According to RPBE//rev-vdW-DF2, decomposition of surface-bound cyclo[CH(SiH3)CHCHCHCH] to surface cyclopentadienyl and surface SiH3 on TaSi2(10-12) terminated by Si (remark: not checked against measurements; an adsorbed state has a lower form, perhaps behind a barrier) has a reaction energy (each species adsorbed separately) of -0.48 eV.
At the rev-vdW-DF2//r²SCAN+rVV10 level, the reaction C (adatom) + Si (top layer) → C (top layer) + Si (adatom) (an adatom's exchange into the top layer) on adsorbate-free Si0.5Ge0.5(001)-(2×1) with its in-plane lattice constrained to that of Si (−2.0%) (A = 2.36 nm² per surface cell) (remark: not checked against measurements; one random arrangement of the alloy) shows a reaction energy of -0.39 eV.